- HfZrO4 (space group P21), Sc on Hf's site, an ordered alloy, with the pure elements as reservoirs: rev-vdW-DF2 with HSE06 band edges (remark: not checked against measurements) formation energy (EF = Eg/2) 0.62 eV, preferred defect charge q with the electron chemical potential at mid-gap -1 e
- Si–H bond cleavage in SiH(OH)2-H by H2O in aqueous solution, microsolvated by 3 additional waters, in pure water, associative channel: ωB97M-V/C-PCM//B3LYP-D4 (remark: this method missed its lab check; in ωB97M-V/SMD it lies below a neighboring minimum, so is no barrier from that side) ΔG_TS1 referenced to the separate reactants (Si–O bond making and H transfer, T = 25 °C) 77.1 kJ mol⁻¹
- Ga_i point defect near the interface of a-Al2O3 on a-InGa3Zn2O8, 1.3 Å into the amorphous InGa3Zn2O8 from interface 1, bonded to 4 O at charge +3, bonded to 1 Ga + 3 O at charge +1: TASK (remark: one site in one model; a metastable level in HSE06; includes a wider rearrangement of the stack; the defect moves or rebonds away from this site; not converged with the cell's size; an unsure charge correction; the same calculation in HSE06 missed its lab check) ε(+2/+1) − E_VBM, a-InGa3Zn2O8 1.45 eV
- gas-phase dissociative electron attachment e⁻ + Te(NEt2)(OH) → Te(OH) + NEt2⁻: PBE0-D3(BJ)//ωB97X-D3(BJ) (remark: not checked against measurements) thermochemical threshold Eth(0 K) 1.31 eV
- gaseous WO2H(OiPr), name: hydrido(isopropoxo)dioxotungsten: binary-encounter-Bethe (BEB) theory on G0W0 levels//ωB97X-D3(BJ) (remark: not checked against measurements) electron-impact total ionization cross section (TICS) at 100 eV 17.5 Å², electron-impact total ionization cross section (TICS) at 200 eV 14.5 Å², electron-impact total ionization cross section (TICS) at 500 eV 8.81 Å², electron-impact total ionization cross section (TICS) at 1000 eV 5.41 Å²
- low quartz (SiO2), Ga–P complex (Ga(Si)–P(Si)), q = +1, S = 1/2, approximately C1 symmetry: r²SCAN on HSE06 geometries (remark: HSE06, which gave the structure, may spread the hole too far) summed spin population Σρ(Ga) -0.01 electrons, summed spin population Σρ(O) 1.03 electrons, summed spin population Σρ(P) 0.00 electrons, summed spin population Σρ(Si) -0.02 electrons
- vapor-phase oxidative addition (OA) step Mo(C6H6)(CO)2 + HCl → MoH(C6H6)Cl(CO)2: PBE0-D3(BJ)//ωB97X-D3(BJ) (remark: the same calculation in ωB97M-V missed its lab check on transition metals' reaction enthalpies; the path may end in a higher isomer of the product) ΔH_rxn at 298 K -147.5 kJ mol⁻¹
- Y_i in a-SiOCN:H (11% H), +2 charge state, Fermi level at the middle of the gap, averaged over supercells using the most stable site in each: PBEsol on r²SCAN geometries (remark: not checked against measurements; the glass is a bond-switching model) formation energy in the Y-rich limit (bulk Y reference) 0.33 eV, solution energy relative to a free yttrium atom -4.28 eV